crystal	symmetry	theory	remark	result	experiment
YbSi2(11-20)/La2O2S(0001)	-	r2SCAN+rVV10	-	shortest distance across the interface 1.85 Å; interface dipole potential 1.37 eV	-
BeO(10-10)/NaBr(100)	-	r2SCAN+rVV10	-	W_sep 0.692 J/m2; shortest distance across the interface 2.35 Å; interface dipole potential 0.416 eV	-
Ti(0001) deposited on Tb2O2Te(103)	-	r2SCAN+rVV10 with HSE06 band edges	this method failed a lab check: a barrier's change between two metals on one substrate; 4f levels left out	n-type Schottky barrier height 0.118 eV; p-type Schottky barrier height 1.65 eV	-
NaBr(100)/Ba2ZrO4(001), fit 2	-	r2SCAN+rVV10	-	W_sep 0.305 J/m2; shortest distance across the interface 2.30 Å; interface dipole potential 0.461 eV	-
R-3m Ti8C5(01-12) on Fm-3m PbS(100)	-	r2SCAN+rVV10 with HSE06 band edges	this method failed a lab check: a barrier's change between two metals on one substrate	p-type Schottky barrier height 0.859 eV	-
Ti5Te4(110) deposited on tetragonal GeO2(100)	-	r2SCAN+rVV10 with HSE06 band edges	this method failed a lab check: a barrier's change between two metals on one substrate	n-type Schottky barrier height -0.0325 eV; p-type Schottky barrier height 3.78 eV	-
Fm-3m YH2(110) on Fd-3m Ge(100), fit 2	-	r2SCAN+rVV10 with HSE06 band edges	this method failed a lab check: a barrier's change between two metals on one substrate	n-type Schottky barrier height 0.785 eV; p-type Schottky barrier height -0.114 eV	-
Ag2O3(010)/In2S3(001)	-	r2SCAN+rVV10	-	W_sep 1.50 J/m2; shortest distance across the interface 1.60 Å; interface dipole potential 0.457 eV	-
Hf4Ir2In5	P2/m, monoclinic	r2SCAN meta-GGA	-	bulk modulus K 103 GPa	-
Cr(110) on top of Al2O3(01−12) (corundum type)	-	r2SCAN+rVV10 with HSE06 band edges	-	n-type Schottky barrier height 3.76 eV	-
BP(110)/SiC(110) [F-43m]	-	r2SCAN+rVV10	-	W_sep 5.18 J/m2; shortest distance across the interface 1.67 Å; interface dipole potential 0.604 eV	-
CaF2(111) on a Ta2O5(110) substrate	-	r2SCAN+rVV10 with HSE06 band edges	-	valence band lineup (CaF2 measured from Ta2O5) -2.95 eV; conduction band lineup (CaF2 measured from Ta2O5) 1.85 eV	-
Ta3Ru	P4/mmm, tetragonal	r2SCAN meta-GGA	-	magnetic moment per atom 0.0 μ_B/atom	-
silicon dioxide(221) surface	Pn-3m, cubic	r2SCAN meta-GGA	-	surface formation energy 1.4 J/m2	SiO2 (phase not stated): mean surface energy = 0.287 J/m² (surface free energy in vacuo)
L12 LuAl3	Pm-3m, cubic	r2SCAN meta-GGA	-	bulk modulus K 89 GPa	-
HfGe on Si(111)	-	r2SCAN meta-GGA	-	specific interfacial energy 0.678 J/m2	-
NaI(100)/BaHBr(001)	-	r2SCAN+rVV10	-	W_sep 0.463 J/m2; shortest distance across the interface 2.87 Å; interface dipole potential -0.709 eV	-
stack with a mixed oxide of barium (50%) and phosphorus (50%) between amorphous SiO2 and amorphous HfO2	-	r2SCAN meta-GGA	a learned potential made the glass	thickness added by the inserted layer 3.45 Å; ΔE per cation vs. crystalline oxide -1.71 eV	-
R-3c LaAlO3(10-14) on F-43m SiGe(110)	-	r2SCAN+rVV10	-	W_sep 2.06 J/m2; shortest distance across the interface 1.74 Å; interface dipole potential -2.60 eV	-
Te(10-10)/ZrCl2(0001)	-	r2SCAN+rVV10	-	W_sep 0.220 J/m2; shortest distance across the interface 3.50 Å; interface dipole potential 0.141 eV	-
MgO(100)/HfSiO4(110)	-	r2SCAN+rVV10	-	W_sep 0.892 J/m2; shortest distance across the interface 2.08 Å; interface dipole potential -1.29 eV	-
Ta6CN2	P-31c, trigonal	r2SCAN+rVV10	-	average volume per atom 13 Å^3/atom	-
HfC–BAs(110) interface	-	r2SCAN with HSE06 band edges	this method failed a lab check: a barrier's change between two contacts on one III–V crystal; this method failed a lab check: a barrier's change between two nitrides or other such compounds on Si or Ge	n-type Schottky barrier height 1.43 eV; p-type Schottky barrier height 0.329 eV	-
W(110) on top of N-ended TaN(10−12) (tungsten carbide type)	-	r2SCAN+rVV10	-	W_sep 3.75 J/m2; metal–substrate work of adhesion Wa (not exceeding 2σ_metal) 3.75 J/m2; θc 92.3 °; interfacial distance 1.47 Å	-